Q: What does r2SCAN give for Al5P4As (I-4m2) (-1.2% uniaxial strain along [100])?
A: The min. optical phonon freq. at Γ (imag. as negative) is 91.52 cm^-1, the lattice thermal conductivity (κxx + κyy + κzz)/3 at 300 K is 53.33 W m-1 K-1, the phonon thermal conductivity perpendicular to the c-axis at 300 K is 63.62 W m-1 K-1 and the directionally averaged lattice thermal conductivity at 300 K without isotope scattering is 53.33 W m-1 K-1.

Q: What does rVV10 give for HfTiSe4 (P2/m, no. 10) (at 1 GPa)?
A: The min. optical phonon freq. at Γ (imag. as negative) is -66.50 cm^-1.